Q: What does r2SCAN+rVV10 give for initially bare rutile SnO2(110), after replacing 0.8 O per nm² by S (1.29 nm² cell) (remark: from a provisional projection; sensitive to the slab's thickness)?
A: The average ICOHP of the S-Sn bonds for added S coordinated to 2 Sn is -5.43 eV and the ICOBI_avg (S–Sn) for added S with 2 S–Sn bonds is 0.80.